Computed values

Formula  Case  Theory  Remark  Result
a rearranged form of bare β-Si3N4(0001), after adsorbing 9.3 HF per nm²  1.50 nm² cell  r2SCAN+rVV10  a rebuilt layer, which a real surface needn't reach  mean Bader charge per added fluorine atom bonded to 1 Si -0.88 e; mean bonded F-Si interatomic distance, added F attached to 1 Si 1.593 Å
hydroxylated α-Al2O3(1-102), with 4.1 terminal OH and 4.1 bridging OH per nm², after replacing 5.8 OH per nm² by Cl  1.22 nm² cell  r2SCAN+rVV10  a rebuilt layer, which a real surface needn't reach; the starting surface has a lower form  mean Bader charge per added chlorine atom bonded to 2 Al -0.83 e; mean bonded Cl-Al interatomic distance, added Cl attached to 2 Al 2.364 Å
Cl-for-OH exchanged GaN(10-10) at 2.0 per nm², with one OH on each top Ga and one H on each top N before the exchange  0.99 nm² cell  r2SCAN+rVV10  -  mean Bader charge per added chlorine atom bonded to 1 Ga -0.63 e; mean bonded Cl-Ga interatomic distance, added Cl attached to 1 Ga 2.181 Å
4H-SiC(000-1) with each top C singly capped by H, 6.1 H per nm² of which are replaced by Cl  0.98 nm² cell  r2SCAN+rVV10  on the hexagonally stacked one of this polytype's two terraces  mean Bader charge per added chlorine atom bonded to 1 C -0.27 e; mean bonded Cl-C interatomic distance, added Cl attached to 1 C 1.826 Å
initially bare α-quartz SiO2(0001), closed by siloxane bridges, after replacing 2.8 O per nm² by S  1.44 nm² cell  r2SCAN+rVV10  -  mean Bader charge per added sulfur atom bonded to 2 Si -1.41 e; mean bonded S-Si interatomic distance, added S attached to 2 Si 2.131 Å